r²SCAN+rVV10 gives ISbTe [C2/m, monoclinic] (at 300 K) a lattice thermal conductivity κL of 1.2 W m⁻¹ K⁻¹, an isotope-pure lattice thermal conductivity (LTC) of 1.2 W m⁻¹ K⁻¹, a lattice contribution to the thermal conductivity with 100 nm grains of 0.98 W m⁻¹ K⁻¹, a lattice thermal diffusivity of 1.0 mm²/s, an isochoric heat capacity Cv of 1.14 MJ/(m³ K) and a mode-heat-capacity-weighted average anharmonic linewidth as a percentage of frequency of 2.6. r2SCAN predicts that CsCl-type CoFe has a mean linear expansion coefficient α at 100 K of 3.7 ×10⁻⁶ K⁻¹, a mean linear expansion coefficient α at 200 K of 7.0 ×10⁻⁶ K⁻¹, a mean linear expansion coefficient α at 300 K of 8.0 ×10⁻⁶ K⁻¹, a mean linear expansion coefficient α at 400 K of 8.4 ×10⁻⁶ K⁻¹, a mean linear expansion coefficient α at 500 K of 8.5 ×10⁻⁶ K⁻¹ and a mean linear expansion coefficient α at 700 K of 8.6 ×10⁻⁶ K⁻¹.